Calculated properties

compound, space group, method, remark, result
Sr₈MgIn₂ intermetallic, "Immm, orthorhombic", PET-OMat-S (machine-learned potential), -, softest optical mode frequency at q = 0 (negative if unstable) 29.16 cm^-1
MgPdGa, P-62m, PET-OMAD-S (machine-learned potential), -, softest optical mode frequency at q = 0 (negative if unstable) 98.27 cm^-1
CoNi₂Al₂ intermetallic, "R-3m, rhombohedral", PBEsol, -, softest optical mode frequency at q = 0 (negative if unstable) 93.68 cm^-1
GdZnSn₂ intermetallic, "P4/nmm, tetragonal", PBEsol, -, softest optical mode frequency at q = 0 (negative if unstable) 56.02 cm^-1
SrNi₄Ga₂ intermetallic, "I4/mcm, tetragonal", PBEsol, -, softest optical mode frequency at q = 0 (negative if unstable) 44.80 cm^-1
BiAlTe3, P21/m, PET-OMat-S (machine-learned potential), -, softest optical mode frequency at q = 0 (negative if unstable) 13.53 cm^-1
Zr₅Fe₄Co intermetallic, "P4/mmm, tetragonal", EAM (force field), -, softest optical mode frequency at q = 0 (negative if unstable) 68.54 cm^-1
Cr4Fe5, I4/mmm, PET-OMat-S (machine-learned potential), -, softest optical mode frequency at q = 0 (negative if unstable) 139.4 cm^-1
Ni2PTe2, P63/mmc, rVV10, -, softest optical mode frequency at q = 0 (negative if unstable) 11.41 cm^-1
Ba₅Ag intermetallic, "P4/mmm, tetragonal", PBEsol, -, softest optical mode frequency at q = 0 (negative if unstable) 24.33 cm^-1
FLa₂NSe, "C2/m, monoclinic", PET-MAD-S 1.6 (machine-learned potential), -, softest optical mode frequency at q = 0 (negative if unstable) 61.32 cm^-1
MnFe3, P63/mmc, MEAM (force field), -, softest optical mode frequency at q = 0 (negative if unstable) 100.1 cm^-1
barium strontium chloride BaSrCl₄, "R-3m, rhombohedral", PBEsol, -, softest optical mode frequency at q = 0 (negative if unstable) 56.80 cm^-1; average high-frequency dielectric constant 3.038; zero-frequency electronic refractive index (directional average) 1.743; birefringence Δn (n_e − n_o) 0.001
CaCuAl intermetallic, "Pnma, orthorhombic", PET-OMat-S (machine-learned potential), -, softest optical mode frequency at q = 0 (negative if unstable) 82.82 cm^-1
mercury zinc telluride HgZn₂Te₃, "Cc, monoclinic", Stillinger-Weber (force field), -, softest optical mode frequency at q = 0 (negative if unstable) 48.68 cm^-1
VSiTe, P4/nmm, rVV10, -, softest optical mode frequency at q = 0 (negative if unstable) 70.82 cm^-1
palladium bismuth arsenide PdBiAs, "P2₁3, cubic", PBEsol, -, softest optical mode frequency at q = 0 (negative if unstable) 51.22 cm^-1
sodium silver chloride Na₂AgCl₃, "I4/mmm, tetragonal", PET-MAD-S 1.6 (machine-learned potential), -, softest optical mode frequency at q = 0 (negative if unstable) 47.99 cm^-1
Mn₅Fe₂Ni₃ intermetallic, "Cmmm, orthorhombic", r2SCAN, doubtful: this method may have relaxed the cell to another structure than the given one, softest optical mode frequency at q = 0 (negative if unstable) 76.90 cm^-1
Hf2NbGe, P4/mmm, MACE-MPA-0 (machine-learned potential), -, softest optical mode frequency at q = 0 (negative if unstable) 73.08 cm^-1
Nb6Ru7, R-3m, PBEsol, -, softest optical mode frequency at q = 0 (negative if unstable) -48.34 cm^-1
Ag₂O₄SiZn, "I-4, tetragonal", MACE-MPA-0+D3(BJ) (machine-learned potential), -, softest optical mode frequency at q = 0 (negative if unstable) 35.01 cm^-1
AgCu₃ intermetallic, "Imma, orthorhombic", PBEsol, -, softest optical mode frequency at q = 0 (negative if unstable) 97.72 cm^-1
vanadium aluminum germanide V₈AlGe₂, "C2/m, monoclinic", r2SCAN, -, softest optical mode frequency at q = 0 (negative if unstable) 145.6 cm^-1